DFT results

Within DD-PBE0 on HSE06 geometries, interstitial F next to interstitial F in bixbyite In2O3 (Ia-3) (charge -1, spin 1/2, about C1 symmetry, nucleus: In with 6 O at 2.07 to 2.21 Å, 2.13 Å from the atom with the most spin) (remark: the isotropic part lacks core polarization) is found to have an A_iso(¹¹⁵In) of -93.0 MHz and an axial component of the ¹¹⁵In hyperfine tensor, (A∥ − a_iso)/2 of -2.07 MHz. Gallium-site iridium in InGaZnO4 (No. 10) (Ga and Zn ordered in rows, charge +1, spin 1/2, about Cs symmetry, nucleus: In with 6 O at 2.16 to 2.23 Å, 5.0 Å from the atom with the most spin, mean of 2 alike) was studied in hybrid DFT (HSE06) (remark: the isotropic part lacks core polarization), where its A_iso(¹¹⁵In) equals 3.26 MHz and its axial component of the ¹¹⁵In hyperfine tensor, (A∥ − a_iso)/2 equals 0.19 MHz.